Calculated properties

r2SCAN+rVV10 predicts that tetragonal Sr2RbCsAs2 in P4mm, #99 has an energy above hull of 16 meV/atom, a cohesive energy of 2.93 eV/atom and a density of 3.79 g/cm³.